1. cubic gallium arsenide, manganese-on-gallium substitution (MnGa), charge 0, spin 2, about C3v symmetry, nucleus: As with 4 Ga at 2.44 to 2.45 Å, 6.21 Å from the atom with the most spin, mean of 6 alike: HSE06 (remark: the isotropic part lacks core polarization; in a test radical the isotropic part was over 25% off the all-electron value) isotropic ⁷⁵As hyperfine coupling a 4.77 MHz, axial ⁷⁵As hyperfine coupling b (A∥ = a + 2b) 0.46 MHz